Simulation summary

With HSE06@PBE, we obtain for BaCsI₃ (No. 62) (under uniaxial strain of -2.25% in the [001] direction, other dimensions fixed) a computed energy band gap of 4.67 eV.
Calculations on orthorhombic ZnSb (No. 61) (under uniaxial strain of +2% in the [100] direction, other dimensions fixed) with GGA-PBEsol (remark: doubtful: the gap is so narrow that the bands may be crossed or inverted) yield a computed energy band gap of 0.04 eV. In experiments on unstrained ZnSb (orthorhombic, Pbca), the band gap is 0.56 eV (0 K).
With GW (G0W0@LDA), we obtain for Ga2AlP3 (P3m1) a computed energy band gap of 2.18 eV.
Calculations on ordered Sn₀.₅Ge₀.₅Se₀.₁₂₅Te₀.₈₇₅ (No. 8) (under biaxial strain of -0.75% in the (100) plane) with r²SCAN yield a computed energy band gap of 0.38 eV.
With PBE+D3(BJ), we obtain for Hg₂AsBr (No. 166) (in the unit cell of Hg₂PBr) a computed energy band gap of 0.00 eV.
Calculations on ordered CoGe₀.₂₅Si₀.₇₅ (No. 146) (at 12 GPa) with SCAN yield a computed energy band gap of 0.00 eV.
With GGA-PBE, we obtain for ReCrS₄ (No. 10) a computed energy band gap of 0.00 eV.
Calculations on monoclinic HfO₂ (under biaxial strain of +3% in the (001) plane) with HSE06@PBE yield a computed energy band gap of 5.78 eV. As measured, unstrained HfO2 (monoclinic, P21/c) has a band gap of 5.7 eV.
With HSE06@PBE, we obtain for HgSe (No. 154) a computed energy band gap of 1.72 eV. Experiment gives HgSe (F-43m) a band gap of 0.0 eV (zero-gap material).
With DFT-LDA, we obtain for ordered NiGe₀.₅Si₀.₅ (No. 4) (under biaxial strain of +2% in the (001) plane) a computed energy band gap of 0.00 eV.
Calculations on In₆ClBr₅ (No. 12) with r²SCAN yield a computed energy band gap of 1.32 eV.
With HSE06@PBE, we obtain for MgBeS4 (P21/c) a computed energy band gap of 3.07 eV.